| Compound | Space group | Case | Theory | Specific surface energy [J m-2] |
|---|---|---|---|---|
| MnAuAg | I4mm | (100) surface, 5.0 Å film | SevenNet-0 (machine-learned potential) | 1.20 |